Simulation summary

We ran HSE06+D3 on an atomically thin sheet of rhombohedral S₈TiZr₃ (R-3m, #166) (2 layers) and found that its ionization energy is 6.88 eV.
When triclinic As₂OS (P-1, #2) is calculated with r²SCAN+D3(BJ) (remark: doubtful: the cell and its end members may not have kept one structure), the energy of mixing from AsS and AsO in the C2/m structure is 30.58 meV/atom.
When the point defect Br_I in a sheet of AcIPt (25% Br) is calculated with rMGGAC (remark: doubtful), the electron affinity is 3.79 eV.
We ran optB88-vdW on trigonal IrRu(10-10) (P-3m1, #164) (7.0 Å film) and found that its work function is 5.49 eV.